r²SCAN+rVV10 run on ZnO(0001) (wurtzite, hydroxylated, 5.6 bridging OH/nm²), surface O atom (bonded to 2 H and Zn; donating 2 H bonds to O; 0.5 Å above the adsorbate-free surface's top heavy atom) beside reacted SiHMe3 (split into C3H9Si (on O) and H (on Zn)), coverage 0.92 × 10¹⁴ cm⁻² (remark: the slab has an unscreened polarization field; other products may be lower) finished: smallest bond length d(O–H) = 0.97 Å, largest bond length d(O–H) = 1.01 Å, d_O-Zn = 2.03 Å, H-to-acceptor separation in the shortest hydrogen bond donated to oxygen = 1.65 Å
r²SCAN+rVV10 run on OH/H-terminated AlN(10-10) (one OH on each top-layer Al, one H on each top-layer N), surface O atom (bonded to 2 H and Al; donating an H bond to Cl, donating an H bond to O; level with the adsorbate-free surface's top heavy atom) beside intact adsorbed AlCl3, coverage 1.08 × 10¹⁴ cm⁻² (remark: the surface is metastable, as it has a lower form; a bond of the surface opens) finished: smallest bond length d(O–H) = 1.00 Å, largest bond length d(O–H) = 1.03 Å, d_O-Al = 1.82 Å, H···Cl hydrogen-bond length (as donor) = 2.03 Å, H···O hydrogen-bond length (as donor) = 1.53 Å
r²SCAN+rVV10 run on (010)-oriented β-Ga2O3 with a hydroxylated surface (terminal OH: 5.8 × 10¹⁴ cm⁻², bridging OH: 5.8 × 10¹⁴ cm⁻²), surface O atom (bonded to 2 H and Ga; 0.1 Å below the adsorbate-free surface's top heavy atom) beside intact adsorbed MoF6, coverage 0.73 × 10¹⁴ cm⁻² (remark: at best metastable, as a reacted form is lower; a bond of the surface opens) finished: smallest bond length d(O–H) = 0.97 Å, largest bond length d(O–H) = 0.98 Å, d_O-Ga = 2.12 Å